crystal	symmetry	system	functional	mean lattice thermal conductivity κL at 300 K (BTE, machine learning potential) [W m⁻¹ K⁻¹]	κph at 300 K along the most thermally conductive direction, from the BTE using a machine learning potential (MLP) [W m⁻¹ K⁻¹]	smallest eigenvalue of κ_lat (ML potential, phonon BTE, T = 300 K) [W m⁻¹ K⁻¹]	max/min LTC anisotropy at 300 K (MLIP-BTE)	orientation-averaged phonon thermal conductivity at 300 K excluding phonon-isotope scattering (BTE with MLIP force constants) [W m⁻¹ K⁻¹]	average phonon linewidth-to-frequency ratio at 300 K from the Boltzmann transport equation with a machine-learned interatomic potential [%]
Na2LiCu3N2	C2/m	temperature: 300	Boltzmann equation in PET-MAD, on a structure that the potential relaxed and DFT didn't	2.19	2.83	1.64	1.72	2.22	5.1
ZrSn2O6	Pnnm	temperature: 300, grain: 20	Boltzmann equation in PET-MAD, on a structure that the potential relaxed and DFT didn't	26.18	32.41	20.93	1.55	27.05	1.1
RbSrBiO3	P-3m1	temperature: 300	Boltzmann equation in PET-MAD, on a structure that the potential relaxed and DFT didn't	1.23	1.25	1.22	1.03	1.24	6.1
TlYSe2	R-3m	temperature: 300	Boltzmann equation in PET-MAD, on a structure that the potential relaxed and DFT didn't	1.46	1.69	1.00	1.69	1.47	3.8
ordered Zr0.5Ti0.5S2	P2/m	temperature: 300	Boltzmann equation in PET-MAD, on a structure that the potential relaxed and DFT didn't	4.16	6.34	0.67	9.54	4.18	7.0
CrTiO5	P4/n	temperature: 300	Boltzmann equation in PET-MAD, on a structure that the potential relaxed and DFT didn't	4.74	5.27	3.70	1.43	4.77	2.6
SrIF	Pnma	temperature: 300	Boltzmann equation in PET-MAD, on a structure that the potential relaxed and DFT didn't	1.51	2.44	0.88	2.77	1.51	2.6
CuAl2SiP3Se	Pmn2_1	temperature: 300	Boltzmann equation in PET-MAD, on a structure that the potential relaxed and DFT didn't	11.12	11.99	10.62	1.13	11.27	1.1
ZnBr2	P41212	temperature: 300	Boltzmann equation in PET-MAD, on a structure that the potential relaxed and DFT didn't	0.62	0.63	0.61	1.04	0.62	3.9
ZnWN2	P6_3/mmc	temperature: 300	Boltzmann equation in PET-MAD, on a structure that the potential relaxed and DFT didn't	27.16	36.07	9.34	3.86	30.78	0.8
K4ZnO2S	Cmmm	temperature: 300	Boltzmann equation in PET-MAD (on a structure that the potential relaxed and DFT didn't)	1.50	1.50	1.40	1.08	1.50	5.8
NaReN2	P6_3/mmc	temperature: 300	Boltzmann equation in PET-MAD (on a structure that the potential relaxed and DFT didn't)	73.00	103.9	11.1	9.39	75.60	0.6